- ZrTi3Ta6Si8 [P1, triclinic]: HSE electronic DOS in a window of about ±0.4 eV centered on the Fermi energy 0.307 states/eV per atom, enthalpy of mixing ΔH_mix from the P21/c end members Ti2Ta3Si4 and Zr2Ta3Si4 2.996 meV atom⁻¹
- CsRb2Ag3Bi2 [R-3m, rhombohedral]: GGA-PBEsol average electron effective mass 0.26 m_0
- ordered Nb0.6Ta0.4N [Cm, monoclinic]: AM05 (remark: doubtful: it includes the strain energy of another functional's geometry) formation energy per atom -1.26 eV per atom
- (110) YRhSb surface [F-43m, cubic], 9.1 Å thick: N12 electronic DOS in a window of about ±0.2 eV centered on the Fermi energy 0.711 states/eV per atom
- gamma-pentaniobium trisilicide: OFR2 electronic DOS in a window of about ±0.4 eV centered on the Fermi energy 0.704 states/eV per atom
- ZrNb5N6 [R32, rhombohedral], neutral vacancy on the N sublattice (V_N), 48-atom simulation cell: r²SCAN average nearest-neighbor outward relaxation at the defect site 0.009 Å, largest host-atom relaxation distance 0.049 Å
- (11-20) SrNiCu2 surface [R-3m, rhombohedral], 6.2 Å thick: r²SCAN WF 3.52 eV
- InGa2Sb3 [C2, monoclinic], Mg dopant on an In site (Mg_In), site fraction 1/6: r²SCAN electronic DOS in a window of about ±0.4 eV centered on the Fermi energy 0.348 states/eV per atom
- ZrMo3S8 [P-6m2, hexagonal], Bi dopant on a Mo site (Bi_Mo) (site 2 of 2), site fraction 1/9: HSE06+D3(BJ) electronic DOS in a window of about ±0.4 eV centered on the Fermi energy 0.171 states/eV per atom
- indium vanadate-V, Y dopant on an In site (Y_In), site fraction 1/4: GGA-PBEsol substitution energy E_sub -5.46 eV
- LaAg2Sn [P63/mmc, hexagonal]: GGA-PBEsol bulk modulus B 79 GPa
- Nb2SbO7F [Cmmm, orthorhombic]: LDA average electron effective mass 0.30 m_0
- InGa3Al2P6 [C2, monoclinic]: DD-PBE0 computed widest gap in the density of states around EF 2.183 eV, computed HOMO-LUMO energy gap ΔEHL 2.183 eV
- RuPdGa2 [Fm-3m], (110) surface, 6.4 Å film: GGA-PBEsol E_surf 1.43 J/m²
- (001) Sc2As surface [P4/nmm, tetragonal], 14.8 Å thick: r2SCAN+SOC electronic DOS in a window of about ±0.2 eV centered on the Fermi energy 0.901 states/eV per atom
- (010) Ba3Ge4 surface [Immm, orthorhombic], 10.0 Å thick: r²SCAN WF 3.07 eV